First-principles data

Within ωB97X-D3(BJ), the product complex for the gas-phase ligand-exchange reaction NbF5 + GeH4 → NbHF4 + GeH3F (singlet) is found to have a distance between the Ge and F atoms that become bonded in the reaction of 1.80 angstrom and a Mayer bond order of the Ge–F bond formed in the reaction of 0.69.